Calculated properties

compound, space group, theory, result
magnesium mercury sulfide Mg3HgS4, P-43m, r2SCAN, nearest neighbours (Mg–S) 2.45 Å; nearest neighbours (Hg–S) 2.57 Å
PdRhF6, R-3, r2SCAN, nearest neighbours (Rh–F) 1.96 Å; nearest neighbours (Pd–F) 2.06 Å